the study of adsorption in HSE06 (starting from r²SCAN's structures) gives the (010) surface of CuIn4Nb5O20 [P2/c] an adsorption energy of H2O by HSE06 of -0.96 eV.
the study of adsorption in HSE06 (starting from r²SCAN's structures) predicts that the Ag2HfTeO6(0001) surface [#163] has an adsorption energy of H2O by HSE06 of -0.46 eV, an adsorption energy of NH3 by HSE06 of -0.62 eV and an adsorption energy of H2O less that of NH3 by HSE06 of 0.16 eV.